Compound	Space group	System	Functional	Remark	Result
C_1 on Ru(0001)	-	-	r²SCAN+rVV10	not checked against measurements	adatom adsorption energy E_ads (gas-phase atom as zero, negative if bound) -7.716 eV
HfO2	P21/c	monoclinic baddeleyite phase, a < b < c, β = 100°, sheared on the (101) plane in the [010] direction, other stresses relaxed to zero	DFT (r2SCAN)	-	interatomic distance of the most elongated Hf-O neighbor pair at 0% applied shear strain 2.239 Å; interatomic distance of the most elongated Hf-O neighbor pair at 1.4% applied shear strain 2.256 Å; interatomic distance of the most elongated Hf-O neighbor pair at 3.5% applied shear strain 2.285 Å; interatomic distance of the most elongated Hf-O neighbor pair at 7% applied shear strain 2.344 Å; interatomic distance of the most elongated Hf-O neighbor pair at 10.5% applied shear strain 2.417 Å; interatomic distance of the most elongated Hf-O neighbor pair at 14% applied shear strain 2.523 Å
reaction CuCl(N2)(g) + e⁻ → Cu(N2)(g) + Cl⁻(g)	-	-	B2GP-PLYP-D3(BJ)//ωB97X-D3(BJ)	not checked against measurements; a ligand is only loosely held, with no true bond	minimum energy thermochemically required for the reaction at 0 K 1.29 eV
gaseous AlCl3(CO)⁺	-	doublet, cation of: carbonyltrichloroaluminium	ωB97X-D3(BJ)	-	energy of zero-point vibrations 0.339 eV; minimum harmonic frequency ω_min 68 cm^-1; highest vibrational frequency in the harmonic approximation 2383 cm^-1
organosilicate glass (SiCOH) with CH2 as a quarter of its bridges (modelled as Si32C16O48H32)	-	reaction Si-C + NH3 → Si-NH2 + H-C of one molecule with one Si-C bond, at one 1.87 Å bond picked as typical, with the attacked Si bonded to 2 O and 2 C, and the leaving C to 2 H and 2 Si at angles of 109°, 110° and 111° to the bond	PBE0-D3(BJ) on r²SCAN+rVV10 geometries	the same calculation in r2SCAN+rVV10 missed its lab check on reaction energies; the glass is a bond-switching model	product-state energy with the free molecule plus empty glass as the zero of energy (negative = more stable) 0.14 eV
Mo(110), with half a layer of O in threefold hollows (2×1)	-	band of the antisymmetric Mo-O stretch of O bonded to three Mo (the lower in wavenumber of 2 such; 8 modes per cell), supercell cross-section 1.1 nm²	r²SCAN+rVV10	such values missed their lab check in r2SCAN+rVV10	ω_harm (intensity-weighted mean) 384 cm^-1
Si0.5Ge0.5(001) 2×1, H-covered, strained to Si, −2.0%	-	reaction H* + H* → H2(g) (recombinative desorption) at neighbouring atoms of two dimers in one row (Si-H and Ge-H), periodic surface cell, 2.36 nm²	r²SCAN+rVV10	one random arrangement of the alloy	ZPE contribution to the activation energy -0.08 eV; ZPE(separated products) − ZPE(initial state) -0.15 eV
ordered Ga0.125Al0.875N	Cm	Co dopant on an Al site (CoAl), ordered alloy, Wyckoff position 2a, coordinated by 4 N at an average distance of 1.90 Å	DFT (r2SCAN)	-	r_min(Co–N), charge state q = +2 1.80 Å; displacement of Co from the lattice site in charge state +2 0.00 Å; r_min(Co–N), charge state q = 0 1.94 Å; displacement of Co from the lattice site in charge state 0 0.00 Å; r_min(Co–N), charge state q = -1 2.01 Å; displacement of Co from the lattice site in charge state -1 0.03 Å
aqueous conversion of [Ta(NH2O)(OH)4(H2O)] (distorted pentagonal bipyramidal, singlet, ligand bound by 1 O on N and 1 amine N) to [Ta(NH2OH)(OH)5] (octahedral, singlet, ligand bound by 1 O on N, protonated at amine N)	-	balanced by liquid water; ligand, in any protonation state: hydroxylamine	r²SCAN-D4/SMD//B3LYP-D4 with no outer waters	not checked against measurements	ΔG⦵ at 25 °C 12.7 kJ/mol
GaN	-	In dopant on a Ga site (InGa), charge 0, atom: Ga with 4 N at 1.94 to 1.97 Å, 5.2 Å from the defect	r²SCAN ΔSCF	such values missed their lab check, which had only other elements	Ga 2p binding energy shift with respect to the pristine bulk 0.04 eV; initial-state contribution to the Ga 2p core-level shift relative to the perfect crystal 0.05 eV; final-state contribution to the Ga 2p core-level shift relative to the perfect crystal -0.01 eV
atomic F adsorbed on Ni-terminated δ-Ni2Si(100) (axes b < a < c)	-	-	RPBE//rev-vdW-DF2	the same calculation in rev-vdW-DF2 missed its lab check on binding energies	Gibbs free energy change on adsorption (harmonic) at 200 °C and 10 Pa -3.26 eV; Gibbs free energy change on adsorption (harmonic) at 300 °C and 10 Pa -3.06 eV; Gibbs free energy change on adsorption (harmonic) at 400 °C and 10 Pa -2.86 eV
Ruddlesden-Popper Sr3Ti2O7 supercell (2 f.u.) in which Ca replaces 1 of the Sr atoms	-	stress-free, space group P1, the ideal Ruddlesden-Popper cell's axes a ≤ b, single domain at 0 K and fixed strain	DFT (LDA)	the same calculation in r2SCAN+rVV10 missed its lab check; the cell is polar, so this may be a frozen ferroelectric's response	average total (electronic + ionic) dielectric constant 75.4; εs along a 112; b-axis static dielectric constant 85.8; static relative permittivity along the c axis 28.5